Computed values

Q: What does r²SCAN give for V_O + N near the interface of a-Al2O3 on a-InGaZnO4 (distance from interface 1 into the amorphous InGaZnO4: 1.5 Å) (remark: one site in one model; the glass itself may hold the carrier; the passivant doesn't stay bonded at the defect; the defect moves or rebonds away from this site; its depth differs with its charge; the same calculation in HSE06 missed its lab check)?
A: The transition level above valence band of amorphous InGaZnO4 (+4/+2) is 0.75 eV.

Q: What does HSE06 give for carbon substituting for oxygen near the interface of amorphous SiO2 on amorphous InGaZnO4, model 2 (distance from interface 1 into the amorphous SiO2: 1.7 Å) (remark: one site in one model; one charge is only metastable; this method missed its lab check)?
A: The transition level above valence band of amorphous InGaZnO4 (+1/0) is 3.44 eV.